DFT results

orthorhombic Ba<sub>2</sub>Cu<sub>2</sub>In (Immm, orthorhombic) by r2SCAN+SOC -> formation energy -0.16 eV per atom
rhombohedral AuBrCa<sub>2</sub>O<sub>2</sub> (R-3m, rhombohedral), -1.5% (0001) biaxial strain by PBEsol -> lowest ω<sub>opt</sub>(Γ) (< 0 if imaginary) 71.29 cm^-1, average high-frequency dielectric constant 4.519, static refractive index n(0) averaged over directions 2.126, optical birefringence (extraordinary minus ordinary) -0.074
tetragonal MoRh<sub>2</sub>Zr<sub>3</sub> (P4/mmm, tetragonal) by PET-OMat-S (machine-learned potential) -> bulk modulus K 153 GPa
triclinic HfS<sub>3</sub>Se<sub>3</sub>Zr<sub>2</sub> (P1, triclinic) by r2SCAN+D3(BJ) (remark: without LO-TO splitting) -> highest phonon wavenumber at q = 0 (without LO–TO splitting) 309 cm^-1